Calculated properties

* La8P4S3 (space group C2/m): r2SCAN+rVV10 (remark: 99% if the elements aren't told apart) relative area of the most exposed facet family in the Wulff construction 33 %